Calculated properties

Compound; Symmetry; Functional; Remark; E_f [eV atom⁻¹]
sulvanite-type TaCu3S4; P-43m; DFT-PBE; -; -0.62
ordered Li9Si1.5Ge2.5; P3m1; PET-OMat-S (machine-learned potential); -; -0.31
AgNi2Te4; Fd-3m; DFT-PBEsol; -; -0.16
Zn3CdMg2Se6; P3m1; DFT-PBE; doubtful: it includes the strain energy of another functional's geometry; -0.85
AlY3O6; R3; DFT-PBEsol; -; -3.45
NbHfPb2O6; P4/mmm; DFT-PBE; doubtful: it includes the strain energy of another functional's geometry; -2.24
GeScSbS4; I-4m2; DFT (LDA); -; -0.87
ordered Al0.4Sc0.6N; C2/m; DFT-PBEsol; -; -1.70
AlNi7La2Ge2; P2/m; DFT-PBE; -; -0.49
Nb3ZrSi4; Pmm2; DFT-PBE; doubtful: it includes the strain energy of another functional's geometry; -0.37
Pd2Ni2SiGe3; Pm; DFT-PBE; -; -0.39
SnAl2ZnO6; P-3m1; DFT-r2SCAN; doubtful: it includes the strain energy of another functional's geometry; -2.36
TlGaIn2Sb4; Pm; PET-OMat-S (machine-learned potential); -; -0.05
ordered GaTe0.5Se0.5; Fmmm; WC; doubtful: it includes the strain energy of another functional's geometry; -0.32
NbTaZrN3; Amm2; PET-OMat-S (machine-learned potential); -; -1.32
AlGaNAs; P3m1; PET-OMat-S (machine-learned potential); -; -0.26